Calculated properties

## rhodium silicide (Pnma, #62), O hopping between interstitial positions
RPBE on rescaled r2SCAN geometries results
remark: not checked against measurements
migration barrier for diffusion in three dimensions (without zero-point energy): 1.38 eV
migration barrier for diffusion in three dimensions (with zero-point energy from r2SCAN): 1.35 eV

## substitutional Cl on the O site in amorphous In-Ga-O (In:Ga = 2:1), O site with d(O–Ga) = 1.85 Å and d(O–In) = 2.07, 2.11 Å in the defect-free cell, εF at CBM, μ = ½E(Cl₂) and ½E(O₂)
DD-PBE0 results
remark: a learned potential made the glass; not checked against measurements; one site in one model; may include the glass's own relaxation
formation energy (charge +1): 2.18 eV
formation energy (charge -1): 4.65 eV

## a free-standing (100) film of 6 cation layers cut from α-PbO2-type (Pbcn) SnO2, indexed on a 4.7 × 5.7 × 5.2 Å cell, with 2 HF taken up on each face per 30 Å² cell
one-shot HSE06 on r2SCAN+rVV10 orbitals and geometries results
remark: not checked against measurements; sensitive to the arrangement of H; a one-shot gap may be too wide; the k-mesh can miss a band edge
electron affinity (from the bulk band edge, mean of both faces): 6.32 eV

## methylated amorphous SiO₂ with 2.8 Si-CH₃/nm² and 1.4 OH/nm² (model of SiOCH), reaction O-[C4H12NSi]* + Ru(EtCp)(dmpd) → O-Ru(EtCp)* + [C4H12NSi]dmpd (Ru(EtCp)(dmpd) = (2,4-dimethylpentadienyl)(ethylcyclopentadienyl)ruthenium) at a full inhibitor layer of bis(dimethylamino)dimethylsilane (bound by SiMe2(NMe2)2 + H* → SiC4H12N* + C2H7N; 0.7 per nm²), surface cell area 1.45 nm², p = 10 Pa
transition-state theory on HSE06-D3(BJ)//r2SCAN+rVV10 results
remark: not checked against measurements; a higher saddle may lie on the way; one patch of a glass that a learned potential made; the slab may have a lower form; with estimated vibrations
log10 of the rate constant of the reaction from the adsorbed state in s⁻¹ (250 °C): -19.5

## amorphous InGaZnO_x (In/Ga/Zn molar ratio 2/1/2), In atom (neighbours O at 2.09, 2.12, 2.20, 2.21 and 2.25 Å; nearest metal In at 3.09 Å; 2.49 Å from the defect) at an O vacancy holding two H (charge +1; as two H on metals; the missing O was bonded to 3 In and 1 Zn; nearest metals In at 2.0 Å, Zn at 2.1 Å, In at 2.3 Å, In at 2.5 Å and Zn at 3.6 Å)
DFT (r2SCAN) results
remark: a learned potential made the glass; the structure isn't a minimum in HSE06; this form is never the stable one in HSE06
net s spin on the atom (in its PAW sphere): -0.002 electrons
net p spin on the atom (in its PAW sphere): -0.001 electrons
net d spin on the atom (in its PAW sphere): 0.002 electrons

## underdense amorphous InGaZnO₄ of density 4.75 g/cm³, O atom (bonded to 1 In, 1 Ga and 2 Zn; 2.65 Å from the defect) at an O vacancy (charge 0; the missing O was bonded to 2 In, 1 Ga and 1 Zn; nearest metals Ga at 2.0 Å, Zn at 2.5 Å, In at 2.6 Å, In at 2.9 Å and Zn at 3.3 Å)
DFT (r2SCAN) results
remark: such values missed their lab check; a learned potential made the glass
quadrupole coupling C_Q of ¹⁷O: -2.43 MHz
field-gradient asymmetry η: 0.85

## gas-phase dissociative ionization e⁻ + LaCl3(NCMe) → LaCl2(NCMe)⁺ + Cl + 2 e⁻, NCMe: acetonitrile
B2GP-PLYP-D3(BJ)//ωB97X-D3(BJ) results
remark: not checked against measurements
thermochemical threshold energy at 0 K: 10.47 eV

## Si + Ba system (two neutral atoms in free space), most stable electronic state found, E = 0 for the dissociated atoms
scalar-relativistic CCSD(T) results
remark: not checked against measurements
interaction energy (0.6 Å apart): 847.6 eV
interaction energy (0.7 Å apart): 514.7 eV
interaction energy (0.8 Å apart): 326.3 eV
interaction energy (0.9 Å apart): 219.1 eV
interaction energy (1 Å apart): 153.7 eV
interaction energy (1.1 Å apart): 108.9 eV

## NH₂/NH-terminated a-Si₃N₄ (4.3 NH₂ nm⁻², 4.3 NH nm⁻²), etch step (*N)3Si(NH2) + HF(g) + H2O(g) → (*N)3SiF + H2O(g) + NH3(g) (HF replacing NH2, with H2O as the proton's relay), Si site with initial Si-N bond lengths of 1.73, 1.73, 1.79 and 1.79 Å, cleavage of the 1.73 Å bond, 1.16 nm² surface cell
rev-vdW-DF2//r2SCAN+rVV10 results
remark: r2SCAN+rVV10 missed its lab check on barriers; a higher saddle may lie on the way; its edge-sharing tetrahedra may be unusually reactive; one patch of a glass that a learned potential made; one site of one small amorphous model; the saddle covers only a later part of the step; the surface is metastable, as it has a lower form
activation barrier (from the adsorbed state): 1.12 eV
transition-state energy (relative to the separated reactants): -0.56 eV

## SiI₂N(C(CH₃)(NCH(CH₃)₂))(CH(CH₃)₂)* decomposition to SiI₂* and iPr-amd* on NiSi(111) with Ni/Si termination, iPr-amd: N,N'-diisopropylacetamidinate
optB88-vdW//rev-vdW-DF2 results
remark: not checked against measurements; the surface itself rearranges; a bond is so stretched that an adsorbate may be little more than its pieces
reaction energy (each species adsorbed separately): -0.59 eV

## Mo thermal ALD on Mo(110) with MoO₂I₂ as the precursor and NH₃ as the co-reactant, doses: 10 Pa for 2 s then 100 Pa for 10 s, with 5 s purges
a mean-field microkinetic model on RPBE//rev-vdW-DF2 (worse than guessing on published processes) results
remark: this model missed its lab check; saturation is unsure, as dense layers rebuild the surface; no growth of Mo; that may be false, as this functional puts deposition too far uphill
net Mo growth per cycle (100 °C): 0.00 atoms/nm²
net Mo growth per cycle (200 °C): 0.00 atoms/nm²
net Mo growth per cycle (300 °C): 0.00 atoms/nm²
net Mo growth per cycle (400 °C): 0.00 atoms/nm²

## gallium nitride, pair made of a N vacancy and O on the N site (VN–ON), ground-state configuration in each charge state
hybrid DFT (HSE06) results
remark: not checked against measurements
change in formation energy at a hydrostatic volume change of -1.5% (charge +1, Fermi level at the valence band top): -23 meV
change in formation energy at a hydrostatic volume change of +1.5% (charge +1, Fermi level at the valence band top): 8 meV
change in formation energy at -2% biaxial strain in the (001) plane (charge +1, Fermi level at the valence band top): -132 meV
change in formation energy at +2% biaxial strain in the (001) plane (charge +1, Fermi level at the valence band top): 36 meV
change in formation energy at -1% strain under uniaxial stress along [100] in the most favourable orientation (charge +1, Fermi level at the valence band top): -4 meV
change in formation energy at +1% strain under uniaxial stress along [100] in the most favourable orientation (charge +1, Fermi level at the valence band top): 12 meV